Simulation summary

According to DFT-PBEsol, Cu2FeGeSe4 (I-42m) has a volume per atom of 21.0 A^3/atom.

At the PET-OMAD-S (machine-learned potential) level, Ga4P3As (Amm2) shows a ΔHf of -0.37 eV atom⁻¹.

According to DFT-PBEsol, trigonal ordered Cd0.5Zn0.5Se (P3m1, no. 156) (remark: without LO-TO splitting) has a highest optical phonon frequency at Γ of 211 cm⁻¹.

According to DFT-PBEsol, orthorhombic Na3SbAs2Cl2 (Fmm2, no. 42) (6 GPa) has a lattice parameter along the a axis of 8.884 angstrom, a lattice constant b of 11.22 angstrom, a cell length c of 6.479 angstrom, a crystallographic density Dx of 4.231 g/cm^3, an average nearest-neighbour interatomic distance of 2.747 angstrom and a minimum first-shell coordination distance d_min of Na of 2.746 angstrom.

According to DFT-PBEsol, Sn (Ia-3) (+1% uniaxial strain along [001]) has a crystallographic density Dx of 6.255 g/cm^3, an average nearest-neighbour interatomic distance of 2.851 angstrom, a minimum first-shell coordination distance d_min of Sn of 2.851 angstrom, a longest Sn–neighbour distance in the first coordination sphere of 2.857 angstrom and a mean strain normal to the load axis of -0.308 %. As measured, unstrained Sn (β (white, tetragonal), I41/amd) has a density of 7.298 g/cm³.

At the revPBE level, Cu shows an electronic DOS g(EF) of 0.310 states/eV per atom, a Fermi-surface average of vF of 10.82 10⁵ m/s, an arithmetic mean of the Voigt and Reuss shear moduli of 48.05 GPa, an E_Hill of 128.4 GPa, a C11 of 163.6 GPa and a C12 of 114.0 GPa. Experimentally, it has a shear modulus of 46 GPa (99.90% pure), a Young's modulus of 123 GPa (fcc), a C11 of 176.2 GPa (single crystal, extrapolated to 0 K) and a C12 of 121 GPa (fcc, single crystal, 298 K).

According to DFT-PBE, tetragonal NiCu2Zn (P4/mmm, no. 123) (under uniaxial strain of -3% in the [001] direction) (remark: without LO-TO splitting) has a highest optical phonon frequency at Γ of 252 cm⁻¹.

According to DFT (LDA), hexagonal MnNiP (P-62m, no. 189) (biaxially strained by +0.8% in the (10-10) plane) has a net magnetization of 0.78 μB per atom.

According to DFT-PBE, Li2TaNbS6 (R3) (+2% biaxial strain in the (0001) plane) has a strain component in the direction normal to (0001) of -1.362 %.

According to PBE+D3(BJ), monoclinic Ti2Sn2S5Te3 (Pm, no. 6) (ε_biax = +2.4% in the (001) plane, all other strains zero) has a near-Fermi-level density of states (DOS, window half-width ≈ 0.4 eV) of 0.382 states/eV per atom, a strain-induced change in total energy of 9.968 meV atom⁻¹ and an average in-plane normal stress (+ tensile, − compressive) of 2.779 GPa.

At the DFT-PBEsol level, NbMoO4 (C2/m) (-2.4% biaxial strain in the (010) plane) shows a volume per atom of 10.6 A^3/atom.

At the DFT-PBEsol level, InScGaAlO6 (R3) (+1.5% uniaxial strain along [0001]) shows a mean strain normal to the load axis of -0.352 %.